Simulation summary

(101)-oriented alpha-cristobalite SiO<sub>2</sub> with a silanol number of 4.9 OH/nm2 (all single silanols), reaction O-In(acac)2* + H2O → O-In(OH)(acac)* + Hacac (co-reactant's ligand exchange; following O-H* + In(acac)3 → O-In(acac)2* + Hacac; the grafted In is bonded to one O and one OH of the surface), cell area 1.63 nm²
functional: transition-state theory on rev-vdW-DF2//r2SCAN+rVV10
remark: r2SCAN+rVV10 missed its lab check on barriers; a higher saddle may lie on the way; a lower path may exist; the products lie above the transition state
log10 of the rate constant of crossing the barrier in s⁻¹ (from the adsorbed state, 300 °C): 5.5
log10 of the rate constant of crossing the barrier in s⁻¹ (from the adsorbed state, 400 °C): 6.6